DFT results

Task: estimate the DFT-PBE result for a neutral Ti vacancy in TiMoC2 [R-3m] (28-atom cell).
Answer: average outward displacement of the defect's nearest neighbors 0.022 Å and max. displacement of host atoms 0.152 Å

Task: estimate the DFT (LDA) result for a neutral vacancy on the antimony sublattice (V_Sb) (site 3 of 4) in triclinic ordered Sb₂Te₁.₅Se₁.₅ [#1] (supercell of 30 atoms).
Answer: average outward displacement of the defect's nearest neighbors -0.059 Å and max. displacement of host atoms 0.211 Å

Task: estimate the r2SCAN+D3(BJ) result for a neutral Se vacancy (site 2 of 4) in WMoS2Se2 [P3m1] (36-atom cell).
Answer: average outward displacement of the defect's nearest neighbors -0.064 Å and max. displacement of host atoms 0.071 Å

Q: What does DFT-PBE give for a neutral gallium antisite on the phosphorus site (Ga_P) in tetragonal ordered GaAs₀.₅P₀.₅ [#115] (supercell of 32 atoms)?
A: The average outward displacement of the defect's nearest neighbors is 0.082 Å and the max. displacement of host atoms is 0.088 Å.

Task: estimate the DFT (LDA) result for a neutral vacancy on the scandium sublattice (V_Sc) in trigonal YScAlN₃ (yttrium scandium aluminum nitride) [#156] (supercell of 24 atoms).
Answer: average outward displacement of the defect's nearest neighbors 0.122 Å and max. displacement of host atoms 0.150 Å

Task: estimate the DFT (r2SCAN) result for a neutral phosphorus antisite on the indium site (P_In) (next to 1 P and 3 Sb) in trigonal ordered InP₀.₅Sb₀.₅ [#156] (supercell of 36 atoms).
Answer: average outward displacement of the defect's nearest neighbors -0.069 Å and max. displacement of host atoms 0.173 Å

Task: estimate the PBE+D3(BJ) result for a neutral Se-on-Te antisite in Mo2SSe2Te [P3m1] (24-atom cell).
Answer: average outward displacement of the defect's nearest neighbors -0.030 Å and max. displacement of host atoms 0.031 Å

Task: estimate the DFT (r2SCAN) result for a neutral Ti vacancy (site 3 of 4) in HfTi7N4 [Amm2] (24-atom cell).
Answer: average outward displacement of the defect's nearest neighbors 0.038 Å and max. displacement of host atoms 0.111 Å